Computed values

HSE06 on r2SCAN geometries run on 4H polytype of SiC (P6₃mc) with cadmium substituted for 2.78% of its carbon atoms (1.3×10²¹ dopants per cm³), uncharged dopants in a regular array, each on a hexagonal site next to 4 silicon atoms, r2SCAN lattice as before doping, 3m symmetry at the dopant, SOC ignored (remark: not checked against measurements; another form is close in energy, and other methods may prefer it) finished: calculated centroid of the minority-spin Cd p-derived in-gap level, measured from the valence band maximum = 1.93 eV, calculated onset of the minority-spin Cd p-derived gap state above the VBM = 1.80 eV, calculated highest energy of the minority-spin Cd p-like gap state above the top of the valence band = 2.02 eV, minority-spin in-gap Cd p level occupation = 100 %, Cd site projection of the spin-minority Cd p-derived gap state = 30 %